HSE06 ΔSCF on r²SCAN geometries predicts that a Zn atom (neighbours O at 1.94, 1.96 and 1.98 Å; H at 1.64 Å; nearest metal Zn at 2.85 Å; 1.64 Å from the defect) at interstitial H (charge -1; as H on metal; nearest metals Zn at 1.6 Å, In at 2.1 Å, Zn at 2.1 Å, Ga at 3.0 Å and In at 3.2 Å) in amorphous InGaZnO4 of low density (4.75 g/cm³) (remark: not checked against measurements; a learned potential made the glass; usually not the lowest form at this charge; without the cell's charged background, about 0.2 eV higher per unit of positive charge) has a ΔBE(Zn 2p) relative to the Zn mean in the defect-free film of -0.28 eV.